First-principles data

Sn on Ga's site near the interface of amorphous Al2O3 on amorphous InGa3Zn2O8, 4.3 Å into the amorphous InGa3Zn2O8 from interface 1, at a site bonded to 4 O
functional: DFT-HSE06
remark: one site in one model; shallow levels aren't counted; includes a wider rearrangement of the stack
stable charge state q for any E<sub>F</sub> in the a-InGa<sub>3</sub>Zn<sub>2</sub>O<sub>8</sub> gap: 1 e